Computed values

Q: What does MACE-MPA-0 (machine-learned potential) give for GaAlO3 (R-3, No. 148)?
A: The ΔE relative to the R3c configuration is 13.67 meV atom⁻¹.

Task: estimate the PBEsol result for ScAlO3 (R3, No. 146) (ordering with R3 symmetry, 50% of pairs unlike).
Answer: ΔE relative to the R3c configuration 35.04 meV atom⁻¹